Computed values

Q: What does LAK on r2SCAN geometries give for an O atom (bonded to 2 In and 2 Zn; 3.42 Å from the defect) at an O vacancy (charge 0; the missing O was bonded to 2 In and 1 Ga; nearest metals Ga at 1.7 Å, In at 1.9 Å, In at 2.7 Å, In at 3.5 Å and In at 3.6 Å) in amorphous InGaZnO4 (remark: such values missed their lab check; a learned potential made the glass)?
A: The ¹⁷O quadrupolar coupling constant C_Q is -3.08 MHz.